With r²SCAN, we obtain for an atomically thin sheet of monoclinic MnCoO4 in C2/m (3-layer-thick film) a magnetic moment of 0.67 μB/atom.